Calculated properties

gaseous Ru(CO)4(py)⁺, doublet, cation of: tetracarbonyl(pyridine)ruthenium; ωB97X-D3(BJ); minimum Ru–C distance between central atom and ligand 1.934 Å; maximum centre-to-ligand Ru–C distance 1.988 Å; internuclear separation R(Ru–N) 2.143 Å; C-Ru-C bond angle (min.) 91 degrees; θ_max(C–Ru–C) 168 degrees; minimum bond angle θ(C–Ru–N) 88 degrees